Calculated properties

With HSE06, we obtain for Cl on C's site next to Ti on Si's site in 4H-SiC in P63mc (in its lowest form at each charge) (remark: not checked against measurements) a defect relaxation volume in charge state +2 at E_F = E_VBM of 15.1 Å3, a relaxation volume at charge +2, Fermi level at the bottom of the conduction band of 15.9 Å3, a strain derivative of the defect formation energy, dE_f/dε, for biaxial tension in the (001) plane, q = +2, E_F at the VBM of -599 meV/%, a rate of change of the formation energy with uniaxial-stress tensile strain along [100], q = +2, Fermi energy at the valence band edge, lowest value over orientations of -243 meV/% and a max ∂E_form/∂ε for [100] uniaxial stress, tension positive, maximum taken over orientations, charge state q = +2, ε_F = VBM of -225 meV/%.
Calculations on AlH3(N(CH3)3) adsorbed on Mo(110) precovered with 10.7 F per nm² (surface cell area 1.12 nm²) with rev-vdW-DF2 (remark: this method missed its lab check on clean surfaces; the layer rearranges into a higher form than its reference, and a lower one may exist; an adsorbed state may be short-lived; it may split as it lands; the layer has a lower arrangement that the search missed) yield a weakening of adsorption relative to the clean surface (positive if weaker) of 0.17 eV.